First-principles data

Formula; Symmetry; Case; Theory; Remark; Total magnetization of the cell [Bohr magnetons]; Largest single-site spin moment (m_max) [Bohr magnetons]
Hf₂TiSiC₄; P3m1, no. 156; tantalum-on-titanium substitution, 1-in-4 replacement; DFT (PBEsol); doubtful; 0.241; 0.008
BaHfWN₄; P2₁/m, no. 11; selenium-on-nitrogen substitution (site 1 of 3), 1-in-16 replacement; r2SCAN meta-GGA; -; 0.999; 0.414